Q: What does harmonic transition-state theory on RPBE//rev-vdW-DF2 give for the dissociation of adsorbed MoOCl₃ into adsorbed MoCl₃ and O on H-precovered Mo(110) (10.7 H atoms per nm²) (in-plane cell area 1.12 nm²) (remark: may be too fast, as any rise to the separated fragments isn't counted)?
A: The base-10 logarithm of the reaction probability per incident gas molecule at 300 °C, if not blocked by the layer is 0.0.

Task: estimate the harmonic transition-state theory on r²SCAN+rVV10//rev-vdW-DF2 result for the reaction RuCp2* → Ru(cyclo[CCHCHCHCH])(Cp)* + H* on Ru(10-15) precovered with 8.9 CO per nm² (in-plane cell area 1.69 nm²) (remark: the same calculation in rev-vdW-DF2 missed its lab check on clean surfaces' barriers; any barrier to entering the layer is left out; may be too fast, as any rise to the separated fragments isn't counted).
Answer: base-10 logarithm of the reaction probability per incident gas molecule at 300 °C, if not blocked by the layer 0.0